According to rev-vdW-DF2//r2SCAN+rVV10, SiH3 adsorbed on Si(100)-(2×1), with one Cl on each dimer atom (coverage 0.85 per nm², intact) (remark: not checked against measurements; a self-trapped state could be lower; the gap nearly closes, so it's sensitive to the cell and method; at best metastable, as a reacted form is lower in r2SCAN+rVV10) has an electronic adsorption energy ΔE_ads, exothermic negative of -0.58 eV. According to PBEsol, wurtzite Al0.75Sc0.25N with B on 8.33% of the cation sites ((0001) film at 0% biaxial strain, one quasi-random Al32Sc12B4N48 cell) (remark: not checked against measurements) has a unit-cell dimension a of 3.211 Å and a c-axis lattice constant of 4.950 Å. At the B3LYP-D4/C-PCM level, the fourth transition state in the aqueous cleavage of the Sn-O bond of Sn(OH)3-OGa(OH)2(H2O) (a cluster model of an oxide of In, Ga, Zn or Sn, such as IGZO or ITO) by H3PO4 (3 further explicit waters, etchant at 1 mol/L, a path on which the metal first binds the new group; at this point: Sn-O breaks) shows a Sn(central)–O(leaving) bond length of 3.491 Å and a magnitude of the unstable-mode frequency of 48 1/cm. At the B2GP-PLYP-D3(BJ)//ωB97X-D3(BJ) level, electron ionization of gaseous SnF with loss of a neutral fluorine atom to leave Sn⁺ + 2e⁻ (remark: not checked against measurements) shows a reaction threshold energy from thermochemistry at 0 K of 11.96 eV.